Computed values

ordered In₀.₅Ga₀.₅S (P6̄m2) (at a pressure of 2 GPa) was studied in PBE+D3(BJ), where its cell volume per atom equals 23 Å³/atom. Within r2SCAN meta-GGA, InGa2AlO6 (R3) (R3 order with 77% unlike pairs) (remark: doubtful: it includes the strain energy of another functional's geometry) is found to have a total energy with respect to the R3 configuration with 54% unlike-atom pairs of 13.33 meV/atom. Li₃AgCl₃Br (I4mm) (+1% [110] uniaxial strain) was studied in HSE06@PBE, where its calculated bandgap energy equals 3.7 eV. Within DFT (PBE), In₄GaN₃As₂ (R3m) is found to have a D(E) averaged from about 0.2 eV below to about 0.2 eV above EF of 0.174 states/eV per atom. Within PBE+U, InCuGa2O4 (P-6m2) (+3.38% shear strain between [0001] and [11-20]) is found to have an energy relative to the unstrained structure of 1.133 meV/atom and a shear stress τ of 0.864 GPa. Within HSE06@PBE, SnSi2 (I-4m2) is found to have a calculated lowest direct band-gap energy E_dir of 0.780 eV. Within PBE+D3(BJ), ε-InSe (-1.6% isotropic strain within the (0001) plane) is found to have a perpendicular strain ε⊥ along the (0001) normal of 1.216 %. Within r2SCAN meta-GGA, SnZrO₃ (P4mm) is found to have a hole eff. mass (directional harmonic avg.) of 0.544 mₑ.